Ba2CaPt4Sn3 in P-4m2; r²SCAN; real part of the dielectric constant at a wavelength of 633 nm: -6.0; imaginary part of the dielectric function at 633 nm: 12
covellite copper(II) sulphide; r²SCAN; real part of the dielectric constant at a wavelength of 633 nm: 4.5; imaginary part of the dielectric function at 633 nm: 1.5
RuHf2Si2 in Immm; r²SCAN; real part of the dielectric constant at a wavelength of 633 nm: -1.9; imaginary part of the dielectric function at 633 nm: 19
In4Ag2Sr3 in C2/m; r²SCAN; real part of the dielectric constant at a wavelength of 633 nm: -10; imaginary part of the dielectric function at 633 nm: 20
CuPt6Hf in P4/mmm; r²SCAN; real part of the dielectric constant at a wavelength of 633 nm: 8.0; imaginary part of the dielectric function at 633 nm: 27
Ca4RhIn in C2/c; r²SCAN; real part of the dielectric constant at a wavelength of 633 nm: -7.3; imaginary part of the dielectric function at 633 nm: 11
LaCuGeN in P4/nmm; r²SCAN; real part of the dielectric constant at a wavelength of 633 nm: 4.2; imaginary part of the dielectric function at 633 nm: 8.2
MgZr2Au6 in C2/m; r²SCAN; real part of the dielectric constant at a wavelength of 633 nm: 7.0; imaginary part of the dielectric function at 633 nm: 19